Calculated properties

Crystal	Symmetry	Case	Method	Remark	Result
monoclinic HfO2	-	Ni replacing Hf, charge -2, spin 1, about C1 symmetry	PBEsol on HSE06 geometries	-	total net spin on hafnium atoms 0.03 electrons; total net spin on nickel atoms 1.59 electrons; total net spin on oxygen atoms 0.39 electrons
hafnon (HfSiO4)	-	oxygen divacancy, charge -3, spin 1/2, about C1 symmetry	DD-PBE0 on HSE06 geometries	-	total net spin on hafnium atoms 0.65 electrons; total net spin on oxygen atoms 0.23 electrons; total net spin on silicon atoms 0.12 electrons
HfZrO4	Pc	vacancy of Zr, polar orthorhombic phase, Hf and Zr in alternate (001) planes, charge -3, spin 1/2, about C1 symmetry	DD-PBE0 on HSE06 geometries	this charge is never the stable one	total net spin on hafnium atoms 0.00 electrons; total net spin on oxygen atoms 1.02 electrons; total net spin on zirconium atoms -0.02 electrons